{"compound": "otherwise clean Si(001)-2×1, calculated in a cell of four dimers", "system": "reaction H* + H* → H2(g) (recombinative desorption) at neighbouring atoms of two dimers in one row (Si-H and Si-H), 1.18 nm² cell", "method": "RPBE//r2SCAN+rVV10", "remark": "not checked against measurements; a bare dimer is flat rather than buckled in some state; a state with two lone dangling bonds may have a lower, spin-polarized form; includes a rearrangement after desorption; its electronic state is in doubt", "desorption energy E_des (gaseous product) [eV]": -0.53}
{"compound": "a-SiO2 (4.1 Si-CH3/nm²)", "system": "etch step (*O)3Si(CH3) + HF(g) + NH3(g) → (*O)2SiF(CH3) + *OH + NH3(g) (HF breaking the Si-O back bond, with NH3 as the proton's relay), at the Si that starts bonded to O at 1.61, O at 1.64, O at 1.66 and C at 1.84 Å, whose 1.66 Å bond breaks, 1.45 nm² cell", "method": "r2SCAN+rVV10", "remark": "not checked against measurements; a better way to the gas may need less; may include the release of crowding strain; one patch of a glass that a learned potential made; one site of one small amorphous model", "desorption energy E_des of the volatile product [eV]": 0.77}
{"compound": "β-phase Si3N4 (0001) surface functionalized with NH2 at 6.0 groups/nm² and NH at 6.0 groups/nm²", "system": "etch step (*N)2SiF2 + HF(g) + MeOH(g) → (*N)SiF3 + *NH + CH3OH(g) (HF breaking the Si-N back bond, with MeOH as the proton's relay; once the site has reacted with 1 HF; the site also has a dative bond to *NH2), 1.50 nm² cell", "method": "HSE06-D3(BJ)//r2SCAN+rVV10", "remark": "not checked against measurements; a better way to the gas may need less", "desorption energy E_des of the volatile product [eV]": 0.47}
{"compound": "hydroxylated monoclinic HfO2(-111), with 2.3 terminal OH and 2.3 bridging OH per nm²", "system": "reaction O-H* + HfCp(NMe2)3 → O-Hf(C5H5)(NMe2)2* + HNMe2 (first ligand exchange), 1.31 nm² cell", "method": "ωB97M-V//r2SCAN+rVV10", "remark": "not checked against measurements; includes a rearrangement after desorption; other bonds change too", "desorption energy E_des (gaseous product) [eV]": -0.36}
{"compound": "otherwise bare Si0.5Ge0.5(001)-2×1 surface, biaxially strained by −2.0% to match the in-plane lattice of Si", "system": "reaction H* + H* → H2(g) (recombinative desorption) at neighbouring atoms of two dimers in one row (Si-H and Si-H), 2.36 nm² cell", "method": "r2SCAN+rVV10", "remark": "not checked against measurements; includes a rearrangement after desorption; one random arrangement of the alloy", "desorption energy E_des (gaseous product) [eV]": -0.07}